crystal  symmetry  method  largest atomic magnetic moment [Bohr magnetons]  saturation magnetic polarisation Js [T]  energy change from FM to the most stable non-FM ordering [meV per magnetic atom]
NiMnBr4  P21212  r2SCAN+U+rVV10  4.51  0.00  -47.4